Q: What does GGA-PBEsol give for B2 AuCd (space group Pm-3m) (+1% biaxial strain in the (110) plane)?
A: The density of states within about 0.2 eV of the Fermi energy is 0.244 states/eV per atom, the avg. Fermi velocity vF is 15.12 10⁵ m/s, the strain energy is 1.703 meV per atom and the mean in-plane stress (negative in compression) is 1.636 GPa.

Task: estimate the LDA result for CaZn2NSb (space group No. 47) (at 4.5 GPa).
Answer: density of states within about 0.2 eV of the Fermi energy 0.272 states/eV per atom